DFT results

Q: What does r2SCAN give for In on Zn's site at the I1 stacking fault on (0001) in ZnO (P63mc) (charge +1) (remark: not checked against measurements)?
A: The dopant segregation energy at the site closest to the fault plane, taken from the side of the polar fault with the lower dopant energy, negative values meaning segregation is favored is 0.014 eV and the minimum segregation energy over sites near the planar fault, for the side of the polar fault on which the defect has the lower energy, negative if bound to the fault is 0.000 eV.

Q: What does PBEsol on r2SCAN geometries give for interstitial carbon at a coherent (111) twin boundary in Ir (Fm-3m, no. 225) (remark: not checked against measurements)?
A: The minimum segregation energy over the fault sites (E<sub>seg</sub> < 0 when bound) is 0.140 eV and the segregation energy at the lowest-energy site near the fault (negative = bound) is 0.037 eV.

Task: estimate the PBEsol on r2SCAN geometries result for Ni substituting for W at the (112) coherent twin boundary in W (Im-3m, no. 229) (remark: not checked against measurements).
Answer: E<sub>seg</sub> at the site nearest the fault plane, negative for binding -0.125 eV and segregation energy at the lowest-energy site near the fault (negative = bound) -0.585 eV

Q: What does PBEsol on r2SCAN geometries give for interstitial boron at a coherent (111) twin boundary in Cu (Fm-3m, no. 225) (remark: not checked against measurements)?
A: The minimum segregation energy over the fault sites (E<sub>seg</sub> < 0 when bound) is -0.072 eV.

Task: estimate the r2SCAN (VASP) result for C interstitial at the (111) ISF in Ag (Fm-3m, no. 225) (remark: not checked against measurements).
Answer: minimum segregation energy over the fault sites (E<sub>seg</sub> < 0 when bound) -0.181 eV

Task: estimate the PBEsol on r2SCAN geometries result for Sc substituting for Nb at the (112) coherent twin boundary in Nb (Im-3m, no. 229) (after shear displacement parallel to the boundary plane, starting from the ideal structure) (remark: not checked against measurements; the reference site may not be converged).
Answer: E<sub>seg</sub> at the site nearest the fault plane, negative for binding -0.174 eV

Q: What does r2SCAN+rVV10 on rescaled rev-vdW-DF2 geometries give for N substituting for one Si atom in the top layer of the Co/Si-terminated CoSi(100) surface (optimized geometry has N off its nominal site) (remark: the same calculation in rev-vdW-DF2 missed its lab check on pure metals; the slab may have a lower magnetic state)?
A: The segregation energy E<sub>seg</sub> with respect to the same type of site at a depth of 4.4 Å (negative if this site is favoured) is -1.81 eV.

Task: estimate the RPBE on r2SCAN geometries result for lead on a ruthenium site at an I1-type (0001) stacking fault in Ru (P6<sub>3</sub>/mmc, no. 194) (remark: not checked against measurements; the reference site may not be converged).
Answer: E<sub>seg</sub> at the site nearest the fault plane, negative for binding -0.651 eV

Task: estimate the RPBE on rescaled rev-vdW-DF2 geometries result for Cl occupying a single Si vacancy 0.6 Å below the δ-Ni<sub>2</sub>Si(100) surface with Ni termination (b < a < c setting, Cl relaxes off-site) (remark: the same calculation in rev-vdW-DF2 missed its lab check on pure metals; reference state: metastable, as a structure with a displaced host atom lies lower).
Answer: segregation energy E<sub>seg</sub> with respect to the same type of site at a depth of 3.5 Å (negative if this site is favoured) -3.44 eV

Q: What does r2SCAN (VASP) give for germanium replacing aluminum at the intrinsic stacking fault on the (111) plane in AlP (F-43m, no. 216) (defect charge of +1) (remark: not checked against measurements; uncertain by about 0.005 eV from the potential step across the fault)?
A: The dopant segregation energy at the site closest to the fault plane, taken from the side of the polar fault with the lower dopant energy, negative values meaning segregation is favored is 0.054 eV and the minimum segregation energy over sites near the planar fault, for the side of the polar fault on which the defect has the lower energy, negative if bound to the fault is 0.018 eV.

Task: estimate the r2SCAN result for Ga on Al's site at the antiphase boundary on (110) in NiAl (Pm-3m) (with a shift of 1/2[1-11], after sliding sideways from the ideal structure) (remark: not checked against measurements).
Answer: E<sub>seg</sub> at the site nearest the fault plane, negative for binding -0.123 eV

Task: estimate the r2SCAN+rVV10 on rescaled rev-vdW-DF2 geometries result for Sb substituting for one Ti atom at a depth of 2.2 Å in Ti(0001) (remark: the same calculation in rev-vdW-DF2 missed its lab check on pure metals; magnetic, but relaxed without spin; reference state: magnetic, but relaxed without spin).
Answer: segregation energy E<sub>seg</sub> with respect to the same type of site at a depth of 4.5 Å (negative if this site is favoured) 0.40 eV

Q: What does PBEsol on rescaled r2SCAN geometries (VASP) give for Pb substituting for Si at the (111) coherent twin boundary in Si (Fd-3m, no. 227) (defect charge of 0) (remark: not checked against measurements)?
A: The E<sub>seg</sub> at the site nearest the fault plane, negative for binding is -0.070 eV.

Q: What does PBEsol on r2SCAN geometries give for Cu_Zr at the (0001) I2 stacking fault in Zr (P6<sub>3</sub>/mmc, no. 194) (remark: not checked against measurements)?
A: The E<sub>seg</sub> at the site nearest the fault plane, negative for binding is 0.014 eV and the segregation energy at the lowest-energy site near the fault (negative = bound) is -0.102 eV.

Q: What does r2SCAN give for substitutional P on the N site at the (10-10) IDB* in AlN (P6<sub>3</sub>mc, no. 186) (defect charge of 0) (remark: not checked against measurements)?
A: The E<sub>seg</sub> at the site nearest the fault plane, negative for binding is 0.109 eV and the segregation energy at the lowest-energy site near the fault (negative = bound) is -0.030 eV.

Task: estimate the r2SCAN result for phosphorus replacing nitrogen at the intrinsic stacking fault on the (111) plane in BN (F-43m, no. 216) (defect charge of 0) (remark: not checked against measurements).
Answer: E<sub>seg</sub> at the site nearest the fault plane, negative for binding -0.160 eV and Δγ per 1% of sites (dilute random solution estimate) -0.5 mJ/m²

Q: What does HSE06 on r2SCAN geometries (VASP) give for substitutional Se on the As sublattice at an anti-phase boundary on (110) in GaAs (F-43m, no. 216) (after a lateral shift from the ideal structure, charge state +1) (remark: not checked against measurements)?
A: The E<sub>seg</sub> at the site nearest the fault plane, negative for binding is 0.389 eV and the segregation energy at the lowest-energy site near the fault (negative = bound) is -0.043 eV.

Q: What does r2SCAN (VASP) give for substitutional Pb on the Ge site at the I3 (T2) (0001) stacking fault in Ge (P6<sub>3</sub>/mmc, no. 194) (defect charge of 0) (remark: not checked against measurements)?
A: The E<sub>seg</sub> at the site nearest the fault plane, negative for binding is 0.002 eV.

Task: estimate the HSE06 on r2SCAN geometries (VASP) result for Te substituting for P at the (111) coherent twin boundary in BP (F-43m, no. 216) (rotational twin, defect charge q = +1) (remark: not checked against measurements; uncertain by about 0.005 eV from the potential step across the fault).
Answer: dopant segregation energy at the site closest to the fault plane, taken from the side of the polar fault with the lower dopant energy, negative values meaning segregation is favored -0.052 eV

Task: estimate the PBEsol on r2SCAN geometries result for substitutional Nb on the Al sublattice at an anti-phase boundary on (110) in RuAl (Pm-3m, no. 221) (1/2[1-11] translation, with the structure then moved off ideal parallel to the fault plane) (remark: not checked against measurements).
Answer: E<sub>seg</sub> at the site nearest the fault plane, negative for binding 0.082 eV and segregation energy at the lowest-energy site near the fault (negative = bound) 0.004 eV

Q: What does PBEsol on r2SCAN geometries give for zirconium replacing platinum at the intrinsic stacking fault on the (111) plane in Pt (Fm-3m, no. 225) (remark: not checked against measurements)?
A: The E<sub>seg</sub> at the site nearest the fault plane, negative for binding is -0.157 eV.

Task: estimate the rev-vdW-DF2 result for the CoAl(110) slab with one Ta atom substituted at the Co site 2.1 Å below its Al/Co-terminated surface (remark: this method missed its lab check on pure metals; reference state: run without spin, though it may be magnetic).
Answer: segregation energy E<sub>seg</sub> with respect to the same type of site at a depth of 4.1 Å (negative if this site is favoured) -1.50 eV

Task: estimate the HSE06 on r2SCAN geometries (VASP) result for thallium replacing indium at the intrinsic stacking fault on the (111) plane in InP (F-43m, no. 216) (defect charge of 0) (remark: not checked against measurements).
Answer: E<sub>seg</sub> at the site nearest the fault plane, negative for binding 0.008 eV and segregation energy at the lowest-energy site near the fault (negative = bound) 0.000 eV

Task: estimate the r2SCAN result for Y on In's site at the inversion domain boundary of the type IDB* on (10-10) in InN (P63mc) (charge 0) (remark: not checked against measurements).
Answer: E<sub>seg</sub> at the site nearest the fault plane, negative for binding -0.040 eV